Task: estimate the r²SCAN result for Hf4C2AsSe (P-6m2, #187).
Answer: K_0 175 GPa

Q: What does r2SCAN+rVV10 give for C2H3CuN4S (P21/c)?
A: The K_0 is 29 GPa.

Task: estimate the r²SCAN result for ScGaAl2O6 (C2/c).
Answer: K_0 182 GPa

Task: estimate the r²SCAN result for bismuth palladium zirconium oxide (Bi2PdZrO6) (C2, #5).
Answer: K_0 106 GPa

Task: estimate the r²SCAN result for Mg4Zn3 intermetallic (P6/mmm, #191).
Answer: K_0 56 GPa

Q: What does r2SCAN+rVV10 give for Sb5Se8 (F-43m, #216)?
A: The K_0 is 32 GPa.

Task: estimate the r²SCAN result for LaPd2GaGe (P4/nmm).
Answer: K_0 113 GPa

Q: What does r²SCAN give for Mg14ZrZn intermetallic (P-6m2, #187)?
A: The K_0 is 45 GPa.